crystal & case & method & remark & result \\
\hline
4H-SiC & Cl–O complex (Cl_C–Oᵢ), polytype 4H, defect charge +3, C position with 4-fold Si coordination at 1.88-1.90 Å & r²SCAN & such values missed their lab check & initial-state Si 2p BE shift vs. pristine bulk (one atom, 1.9 Å from defect center) 1.95 eV; initial-state C 1s BE shift vs. pristine bulk (one atom, 2.1 Å from defect center) 2.16 eV; initial-state Si 2p BE shift vs. pristine bulk (one atom, 2.3 Å from defect center) 1.94 eV; initial-state C 1s BE shift vs. pristine bulk (one atom, 2.5 Å from defect center) 1.03 eV; initial-state Si 2p BE shift vs. pristine bulk (one atom, 2.6 Å from defect center) 1.18 eV; initial-state Si 2p BE shift vs. pristine bulk (one atom, 2.7 Å from defect center) 1.98 eV \\
zircon-type HfSiO₄ & Y–H complex (Y_Hf–Hᵢ), q = 0 & r²SCAN & such values missed their lab check; the frozen core may make Si's shifts 10 to 20% too large & initial-state Si 2p BE shift vs. pristine bulk (one atom, 2.9 Å from defect center) 0.51 eV; initial-state Si 2p BE shift vs. pristine bulk (one atom, 3.6 Å from defect center) 0.17 eV \\